Simulation summary

| Compound | Symmetry | Method | Average volume per atom [Å³ per atom] |
|---|---|---|---|
| Sr2PbSnO6 | C2/m | CHGNet 0.3.0+D3(BJ) (machine-learned potential) | 14.3 |